{"compound": "orthorhombic (Pca2_1) ZrO2(001) ferroelectric capacitor with Ti-terminated TiN(111) electrodes at zero bias", "system": "8 cation planes thick, rock-salt TiN strained to fit the film, abrupt single-domain model, polarization counted from cubic fluorite, with 1/2 O removed for each outermost cation at its top interface, polarized toward the top interface", "method": "PBEsol with a finer k-mesh on r2SCAN+rVV10 geometries", "remark": "the same calculation in HSE06 missed its lab check; a band edge is near the Fermi level in r2SCAN+rVV10, so carriers may spill into the film; electrons in the film probably pin an interface's barrier", "electron barrier height for polarization directed away from the interface [eV]": 0.73, "n-type SBH (polarization into the interface) [eV]": 0.23, "φ_Bp at the interface where P points from the electrode into the film [eV]": 3.13, "hole barrier height for polarization directed toward the interface [eV]": 3.63}
{"compound": "wurtzite-phase Al0.86B0.14N (0001) layer between two grounded N-terminated TiN (111) contacts", "system": "rock-salt TiN contacts strained to fit a film 8 cation layers thick, ordered alloy with the less common cation in zigzag chains, single polarization domain", "method": "PBEsol on r2SCAN+rVV10 geometries", "remark": "the same calculation in HSE06 missed its lab check; an electrode reconstructed; an interface reacted", "electron barrier height for polarization directed away from the interface [eV]": 3.18, "n-type SBH (polarization into the interface) [eV]": 3.14, "φ_Bp at the interface where P points from the electrode into the film [eV]": 1.27, "hole barrier height for polarization directed toward the interface [eV]": 1.31}
{"compound": "orthorhombic (Pca2_1) Hf0.5Zr0.5O2(001) ferroelectric capacitor with Ta-terminated TaN(111) electrodes at zero bias", "system": "abrupt-interface monodomain model, ordered alloy 8 cation planes thick, TaN (rock salt) epitaxially strained to the film, P vs. cubic fluorite, added N coverage of 1/2 per outermost cation at the upper interface, P toward the lower interface", "method": "HSE06 band edges on the r2SCAN+rVV10 line-up", "remark": "this method missed its lab check; an electrode reconstructed", "electron barrier height for polarization directed away from the interface [eV]": 1.47, "n-type SBH (polarization into the interface) [eV]": 2.26, "φ_Bp at the interface where P points from the electrode into the film [eV]": 4.31, "hole barrier height for polarization directed toward the interface [eV]": 3.52}
{"compound": "short-circuited VN(001)/PbZr0.5Ti0.5O3(001)/VN(001) heterostructure with PbZr0.5Ti0.5O3 in the tetragonal P4mm phase", "system": "17 cation planes thick, ending in (Zr,Ti)O2, ordered alloy, rock-salt VN strained to fit the film, abrupt single-domain model", "method": "RPBE on r2SCAN+rVV10 geometries", "remark": "the same calculation in HSE06 missed its lab check; sensitive to spin; carriers spilled into the film in r2SCAN+rVV10, so barriers and fields reflect a pinned band edge, not the interface", "electron barrier height for polarization directed away from the interface [eV]": 0.42, "n-type SBH (polarization into the interface) [eV]": -0.29, "φ_Bp at the interface where P points from the electrode into the film [eV]": 2.07, "hole barrier height for polarization directed toward the interface [eV]": 2.79}
{"compound": "shorted metal-ferroelectric-metal structure of Pca2_1 HfO2(001) with Mo(110) as top and bottom electrodes", "system": "8 cation planes thick, bcc Mo strained to fit the film, abrupt single-domain model, polarization counted from cubic fluorite, with 1/2 N added for each outermost cation at its top interface, polarized toward the top interface", "method": "TASK on r2SCAN+rVV10 geometries", "remark": "the same calculation in HSE06 missed its lab check", "electron barrier height for polarization directed away from the interface [eV]": 2.34, "n-type SBH (polarization into the interface) [eV]": 2.31, "φ_Bp at the interface where P points from the electrode into the film [eV]": 3.48, "hole barrier height for polarization directed toward the interface [eV]": 3.52}
{"compound": "a shorted capacitor of wurtzite Al0.67Sc0.33N (0001) between Mo(110) electrodes", "system": "8 cation planes thick, ordered alloy with zigzag chains of the rarer cation, bcc Mo strained to fit the film, abrupt single-domain model, with Sc in place of all the outermost cations at its top interface, polarized away from the top interface", "method": "HSE06 band edges on the r2SCAN+rVV10 line-up", "remark": "this method missed its lab check; carriers spilled into the film in r2SCAN+rVV10, so barriers and fields reflect a pinned band edge, not the interface", "electron barrier height for polarization directed away from the interface [eV]": -0.13, "n-type SBH (polarization into the interface) [eV]": 1.94, "φ_Bp at the interface where P points from the electrode into the film [eV]": 4.53, "hole barrier height for polarization directed toward the interface [eV]": 2.45}
{"compound": "shorted metal-ferroelectric-metal structure of Pca2_1 ZrO2(111) with Ru(0001) as top and bottom electrodes", "system": "10 cation layers thick, hcp Ru strained to match the film, abrupt interfaces, single domain, polarization relative to cubic fluorite", "method": "RPBE on r2SCAN+rVV10 geometries", "remark": "the same calculation in HSE06 missed its lab check", "electron barrier height for polarization directed away from the interface [eV]": 1.44, "n-type SBH (polarization into the interface) [eV]": 1.66, "φ_Bp at the interface where P points from the electrode into the film [eV]": 2.48, "hole barrier height for polarization directed toward the interface [eV]": 2.26}
{"compound": "a shorted capacitor of polar (Pca21) Hf0.5Zr0.5O2 (001) between Ti-ended TiN(111) electrodes", "system": "8 cation planes thick, ordered alloy, rock-salt TiN strained to fit the film, abrupt single-domain model, polarization counted from cubic fluorite, with Hf in place of all the outermost cations at its top interface, polarized toward the top interface", "method": "PBEsol on r2SCAN+rVV10 geometries", "remark": "the same calculation in HSE06 missed its lab check", "electron barrier height for polarization directed away from the interface [eV]": 0.75, "n-type SBH (polarization into the interface) [eV]": 0.87, "φ_Bp at the interface where P points from the electrode into the film [eV]": 3.31, "hole barrier height for polarization directed toward the interface [eV]": 3.19}
{"compound": "orthorhombic (Pca2_1) ZrO2(001) ferroelectric capacitor with Ti-terminated TiB2(0001) electrodes at zero bias", "system": "8 cation layers, mismatch taken up by straining the AlB2-type TiB2, abrupt interfaces, no domain walls, P = 0 taken at cubic fluorite", "method": "spin-polarized r2SCAN+rVV10 on geometries relaxed without spin", "remark": "the same calculation in HSE06 missed its lab check; the film became distorted at an interface", "electron barrier height for polarization directed away from the interface [eV]": 0.76, "n-type SBH (polarization into the interface) [eV]": 0.44, "φ_Bp at the interface where P points from the electrode into the film [eV]": 3.65, "hole barrier height for polarization directed toward the interface [eV]": 3.97}
{"compound": "wurtzite-phase Al0.67Sc0.33N (0001) layer between two grounded Ti-terminated TiN (111) contacts", "system": "8 cation planes thick, ordered alloy with zigzag chains of the minority cation, rock-salt TiN strained to the film, abrupt single-domain model, Ta replacing the metal in the electrode's first plane at the top interface, P pointing away from the top interface", "method": "HSE06 band edges on the r2SCAN+rVV10 line-up", "remark": "this method missed its lab check; the electrode is strained by up to 5.6%; an electrode reconstructed", "electron barrier height for polarization directed away from the interface [eV]": 1.06, "n-type SBH (polarization into the interface) [eV]": 2.07, "φ_Bp at the interface where P points from the electrode into the film [eV]": 3.24, "hole barrier height for polarization directed toward the interface [eV]": 2.23}
{"compound": "tetragonal P42/nmc Hf0.5Zr0.5O2 (100) film sandwiched between Pt(110) electrodes under short-circuit conditions", "system": "8 cation planes thick, ordered alloy, clamped to the polar phase's lattice, pseudocubic indices, fourfold axis in the plane along the polar phase's long axis, fcc Pt strained to fit the film, abrupt single-domain model", "method": "PBEsol with a finer k-mesh on r2SCAN+rVV10 geometries", "remark": "the same calculation in HSE06 missed its lab check; the electrode is strained by up to 5.7%; an electrode reconstructed", "conduction band offset from the electrode Fermi level, mean of both interfaces [eV]": 1.92, "p-type SBH (average of both contacts) [eV]": 2.25}
{"compound": "a shorted capacitor of wurtzite Zn0.67Mg0.33O (0001) between Pd(111) electrodes", "system": "8 cation planes thick, ordered alloy with zigzag chains of the rarer cation, fcc Pd strained to fit the film, abrupt single-domain model", "method": "RPBE on r2SCAN+rVV10 geometries", "remark": "the same calculation in HSE06 missed its lab check; sensitive to spin", "electron barrier height for polarization directed away from the interface [eV]": 0.51, "n-type SBH (polarization into the interface) [eV]": 0.69, "φ_Bp at the interface where P points from the electrode into the film [eV]": 1.32, "hole barrier height for polarization directed toward the interface [eV]": 1.14}
{"compound": "short-circuited TiC(001)/PbZr0.5Ti0.5O3(001)/TiC(001) heterostructure with PbZr0.5Ti0.5O3 in the tetragonal P4mm phase", "system": "17 cation planes thick, ending in (Zr,Ti)O2, ordered alloy, rock-salt TiC strained to fit the film, abrupt single-domain model", "method": "RPBE on r2SCAN+rVV10 geometries", "remark": "the same calculation in HSE06 missed its lab check; the electrode is strained by up to 7.7%; carriers spilled into the film in r2SCAN+rVV10, so barriers and fields reflect a pinned band edge, not the interface", "electron barrier height for polarization directed away from the interface [eV]": 0.94, "n-type SBH (polarization into the interface) [eV]": -0.20, "φ_Bp at the interface where P points from the electrode into the film [eV]": 1.56, "hole barrier height for polarization directed toward the interface [eV]": 2.70}
{"compound": "wurtzite AlN(0001) capacitor with short-circuited Pt(111) electrodes", "system": "8 cation planes thick, fcc Pt strained to fit the film, abrupt single-domain model, with 1/3 N removed for each outermost cation at its top interface, polarized away from the top interface", "method": "PBEsol with a finer k-mesh on r2SCAN+rVV10 geometries", "remark": "the same calculation in HSE06 missed its lab check; an electrode reconstructed", "electron barrier height for polarization directed away from the interface [eV]": 2.42, "n-type SBH (polarization into the interface) [eV]": 2.93, "φ_Bp at the interface where P points from the electrode into the film [eV]": 1.81, "hole barrier height for polarization directed toward the interface [eV]": 1.30}
{"compound": "a shorted capacitor of polar (Pca21) ZrO2 (111) between Pd(111) electrodes", "system": "6 cation planes thick, fcc Pd strained to fit the film, abrupt single-domain model, polarization counted from cubic fluorite", "method": "PBEsol on r2SCAN+rVV10 geometries", "remark": "the same calculation in HSE06 missed its lab check", "electron barrier height for polarization directed away from the interface [eV]": 1.89, "n-type SBH (polarization into the interface) [eV]": 1.74, "φ_Bp at the interface where P points from the electrode into the film [eV]": 1.93, "hole barrier height for polarization directed toward the interface [eV]": 2.08}
{"compound": "short-circuited Au(001)/PbTiO3(001)/Au(001) capacitor with a tetragonal P4mm film", "system": "t = 17 cation planes, PbO termination, face-centred cubic Au electrodes at the film's in-plane lattice constant, abrupt monodomain slab", "method": "r2SCAN+rVV10", "remark": "the same calculation in HSE06 missed its lab check; the electrode is strained by up to 5.7%", "electron barrier height for polarization directed away from the interface [eV]": 1.53, "n-type SBH (polarization into the interface) [eV]": 0.42, "φ_Bp at the interface where P points from the electrode into the film [eV]": 0.44, "hole barrier height for polarization directed toward the interface [eV]": 1.56}
{"compound": "shorted capacitor of polar (Pca21) Hf0.5Zr0.5O2 (001) on Ti-ended TiN(111) and under Al(111)", "system": "8 cation planes thick, ordered alloy, rock-salt TiN and fcc Al strained to fit the film, abrupt single-domain model, polarization counted from cubic fluorite, polarized toward the top interface", "method": "PBEsol with a finer k-mesh on r2SCAN+rVV10 geometries", "remark": "the same calculation in HSE06 missed its lab check; the top electrode is strained by up to 6.9%; an electrode reconstructed", "electron barrier height for polarization directed away from the interface [eV]": 0.86, "n-type SBH (polarization into the interface) [eV]": 1.48, "φ_Bp at the interface where P points from the electrode into the film [eV]": 3.20, "hole barrier height for polarization directed toward the interface [eV]": 2.58}
{"compound": "orthorhombic (Pca2_1) Hf0.5Zr0.5O2(001) ferroelectric capacitor with O-terminated IrO2(100) electrodes at zero bias", "system": "8 cation planes thick, ordered alloy, rutile IrO2 strained to fit the film, abrupt single-domain model, polarization counted from cubic fluorite, with 1/2 O removed and 1/2 F added for each outermost cation at its top interface, polarized away from the top interface", "method": "LDA on r2SCAN+rVV10 geometries", "remark": "the same calculation in HSE06 missed its lab check", "electron barrier height for polarization directed away from the interface [eV]": 2.31, "n-type SBH (polarization into the interface) [eV]": 1.19, "φ_Bp at the interface where P points from the electrode into the film [eV]": 1.66, "hole barrier height for polarization directed toward the interface [eV]": 2.78}
{"compound": "short-circuited Au(001)/PbZr0.5Ti0.5O3(001)/Au(001) capacitor with a tetragonal P4mm film", "system": "16 cation planes thick, ending in (Zr,Ti)O2 below and PbO above, ordered alloy, fcc Au strained to fit the film, abrupt single-domain model, polarized away from the top interface", "method": "RPBE on r2SCAN+rVV10 geometries", "remark": "the same calculation in HSE06 missed its lab check; sensitive to the k-mesh", "electron barrier height for polarization directed away from the interface [eV]": 2.13, "n-type SBH (polarization into the interface) [eV]": 0.57, "φ_Bp at the interface where P points from the electrode into the film [eV]": 0.38, "hole barrier height for polarization directed toward the interface [eV]": 1.94}
{"compound": "a shorted capacitor of polar (Pca21) Hf0.5Zr0.5O2 (001) between SrO-ended SrVO3(001) electrodes", "system": "8 cation planes thick, ordered alloy, cubic perovskite SrVO3 strained to fit the film, abrupt single-domain model, polarization counted from cubic fluorite", "method": "LDA on r2SCAN+rVV10 geometries", "remark": "the same calculation in HSE06 missed its lab check; the electrode is strained by up to 6.8%; sensitive to spin", "electron barrier height for polarization directed away from the interface [eV]": 1.30, "n-type SBH (polarization into the interface) [eV]": 2.02, "φ_Bp at the interface where P points from the electrode into the film [eV]": 2.70, "hole barrier height for polarization directed toward the interface [eV]": 1.98}
{"compound": "wurtzite AlN(0001) capacitor with Ru(0001) electrodes under short-circuit boundary conditions", "system": "8 cation planes thick, hcp Ru strained to fit the film, abrupt single-domain model, with 1/3 N removed for each outermost cation at its top interface, polarized toward the top interface", "method": "r2SCAN+rVV10", "remark": "the same calculation in HSE06 missed its lab check", "electron barrier height for polarization directed away from the interface [eV]": 2.93, "n-type SBH (polarization into the interface) [eV]": 0.44, "φ_Bp at the interface where P points from the electrode into the film [eV]": 1.91, "hole barrier height for polarization directed toward the interface [eV]": 4.40}
{"compound": "(001)-oriented tetragonal P4mm PbTiO3 sandwiched between SrO-terminated SrRuO3(001) (bottom) and Al(001) (top), with the electrodes shorted", "system": "thickness 17 cation planes, TiO2 ending, SrRuO3 (cubic perovskite) and Al (fcc) strained to fit the film, abrupt monodomain, downward polarization reached by spontaneous reversal of an initially upward one", "method": "TASK on r2SCAN+rVV10 geometries", "remark": "the same calculation in HSE06 missed its lab check; an electrode reconstructed; carriers spilled into the film in r2SCAN+rVV10, so barriers and fields reflect a pinned band edge, not the interface", "electron barrier height for polarization directed away from the interface [eV]": -0.14, "n-type SBH (polarization into the interface) [eV]": -0.11, "φ_Bp at the interface where P points from the electrode into the film [eV]": 2.64, "hole barrier height for polarization directed toward the interface [eV]": 2.61}
{"compound": "shorted metal-ferroelectric-metal structure of Pca2_1 HfO2(001) with Zr(0001) as top and bottom electrodes", "system": "8 cation layers thick, hcp Zr strained to match the film, abrupt interfaces, single domain, polarization relative to cubic fluorite", "method": "TASK on r2SCAN+rVV10 geometries", "remark": "the same calculation in HSE06 missed its lab check; the electrode is strained by up to 7.1%; an electrode reconstructed", "electron barrier height for polarization directed away from the interface [eV]": 1.46, "n-type SBH (polarization into the interface) [eV]": 1.64, "φ_Bp at the interface where P points from the electrode into the film [eV]": 4.38, "hole barrier height for polarization directed toward the interface [eV]": 4.19}
{"compound": "shorted capacitor of polar (Pca21) Hf0.5Zr0.5O2 (001) on Ti-ended TiN(111) and under Pd(111)", "system": "8 cation planes thick, ordered alloy, rock-salt TiN and fcc Pd strained to fit the film, abrupt single-domain model, polarization counted from cubic fluorite, polarized toward the top interface", "method": "PBEsol on r2SCAN+rVV10 geometries", "remark": "the same calculation in HSE06 missed its lab check; the top electrode is strained by up to 5.4%", "electron barrier height for polarization directed away from the interface [eV]": 1.00, "n-type SBH (polarization into the interface) [eV]": 3.07, "φ_Bp at the interface where P points from the electrode into the film [eV]": 3.12, "hole barrier height for polarization directed toward the interface [eV]": 1.05}
{"compound": "shorted metal-ferroelectric-metal structure of Pca2_1 HfO2(111) with Ru(0001) as top and bottom electrodes", "system": "6 cation planes thick, hcp Ru strained to fit the film, abrupt single-domain model, polarization counted from cubic fluorite, with 1 O added for each outermost cation at its top interface, polarized toward the top interface", "method": "r2SCAN+rVV10", "remark": "the same calculation in HSE06 missed its lab check", "electron barrier height for polarization directed away from the interface [eV]": 2.16, "n-type SBH (polarization into the interface) [eV]": 3.03, "φ_Bp at the interface where P points from the electrode into the film [eV]": 2.81, "hole barrier height for polarization directed toward the interface [eV]": 1.94}
{"compound": "a shorted capacitor of polar (Pca21) Hf0.5Zr0.5O2 (001) between RuAl(110) electrodes", "system": "8 cation planes thick, ordered alloy, CsCl-type RuAl strained to fit the film, abrupt single-domain model, polarization counted from cubic fluorite, with 1/2 O added and 1/2 H added for each outermost cation at its top interface, polarized away from the top interface", "method": "r2SCAN+rVV10", "remark": "the same calculation in HSE06 missed its lab check", "electron barrier height for polarization directed away from the interface [eV]": 1.62, "n-type SBH (polarization into the interface) [eV]": 1.71, "φ_Bp at the interface where P points from the electrode into the film [eV]": 3.00, "hole barrier height for polarization directed toward the interface [eV]": 2.90}
{"compound": "wurtzite-phase Al0.86B0.14N (0001) layer between two grounded N-terminated VN (111) contacts", "system": "rock-salt VN contacts strained to fit a film 8 cation layers thick, ordered alloy with the less common cation in zigzag chains, single polarization domain", "method": "spin-polarized r2SCAN+rVV10 on geometries relaxed without spin", "remark": "the same calculation in HSE06 missed its lab check; an electrode reconstructed; an interface reacted; sensitive to spin", "electron barrier height for polarization directed away from the interface [eV]": 3.95, "n-type SBH (polarization into the interface) [eV]": 3.70, "φ_Bp at the interface where P points from the electrode into the film [eV]": 1.18, "hole barrier height for polarization directed toward the interface [eV]": 1.43}
{"compound": "a shorted capacitor of tetragonal (P4mm) PbTiO3 (001) between RuO2-ended SrRuO3(001) electrodes", "system": "17 cation planes thick, ending in PbO, cubic perovskite SrRuO3 strained to fit the film, abrupt single-domain model, with La in place of all the outermost cations at its top interface, polarized away from the top interface", "method": "spin-polarized r2SCAN+rVV10 on geometries relaxed without spin", "remark": "the same calculation in HSE06 missed its lab check; sensitive to spin; carriers spilled into the film in r2SCAN+rVV10, so barriers and fields reflect a pinned band edge, not the interface", "electron barrier height for polarization directed away from the interface [eV]": 0.63, "n-type SBH (polarization into the interface) [eV]": -0.11, "φ_Bp at the interface where P points from the electrode into the film [eV]": 1.39, "hole barrier height for polarization directed toward the interface [eV]": 2.13}
{"compound": "a shorted capacitor of tetragonal (P4mm) PbZr0.5Ti0.5O3 (001) between Ir(001) electrodes", "system": "16 cation planes thick, ending in (Zr,Ti)O2 below and PbO above, ordered alloy, fcc Ir strained to fit the film, abrupt single-domain model, polarized away from the top interface", "method": "RPBE on r2SCAN+rVV10 geometries", "remark": "the same calculation in HSE06 missed its lab check; a band edge is near the Fermi level in r2SCAN+rVV10, so carriers may spill into the film", "electron barrier height for polarization directed away from the interface [eV]": 1.30, "n-type SBH (polarization into the interface) [eV]": 0.12, "φ_Bp at the interface where P points from the electrode into the film [eV]": 1.21, "hole barrier height for polarization directed toward the interface [eV]": 2.39}
{"compound": "wurtzite-structured Zn0.67Mg0.33O(0001) thin film with boron-terminated TiB2(0001) top and bottom electrodes shorted together", "system": "8 cation layers thick, ordered alloy with zigzag minority-cation chains, AlB2-type TiB2 strained to match the film, abrupt interfaces, single domain", "method": "HSE06 band edges on the r2SCAN+rVV10 line-up", "remark": "this method missed its lab check; the electrode is strained by up to 7.3%; an electrode reconstructed; carriers spilled into the film in r2SCAN+rVV10, so barriers and fields reflect a pinned band edge, not the interface", "electron barrier height for polarization directed away from the interface [eV]": -0.72, "n-type SBH (polarization into the interface) [eV]": 1.66, "φ_Bp at the interface where P points from the electrode into the film [eV]": 4.14, "hole barrier height for polarization directed toward the interface [eV]": 1.76}
{"compound": "RuAl(001)/PbTiO3(001)/RuAl(001) capacitor (P4mm film, Ru-terminated electrodes) under short-circuit boundary conditions", "system": "TiO2-terminated bottom, PbO-terminated top, 16 cation monolayers, CsCl-prototype RuAl electrodes strained to match the film, abrupt single-domain supercell, polarization pointing toward the top electrode", "method": "r2SCAN+rVV10", "remark": "the same calculation in HSE06 missed its lab check; the electrode is strained by up to 8.0%", "electron barrier height for polarization directed away from the interface [eV]": 0.79, "n-type SBH (polarization into the interface) [eV]": 0.52, "φ_Bp at the interface where P points from the electrode into the film [eV]": 1.25, "hole barrier height for polarization directed toward the interface [eV]": 1.52}
{"compound": "wurtzite-phase Al0.75Y0.25N (0001) layer between two grounded Ta-terminated TaC (111) contacts", "system": "single-domain film of 8 cation layers, zigzag-chain ordering of the minority cation, abrupt interfaces, rocksalt TaC coherently strained to the film", "method": "spin-polarized r2SCAN+rVV10 on geometries relaxed without spin", "remark": "the same calculation in HSE06 missed its lab check; the electrode is strained by up to 6.2%", "electron barrier height for polarization directed away from the interface [eV]": 0.89, "n-type SBH (polarization into the interface) [eV]": 1.23, "φ_Bp at the interface where P points from the electrode into the film [eV]": 2.40, "hole barrier height for polarization directed toward the interface [eV]": 2.07}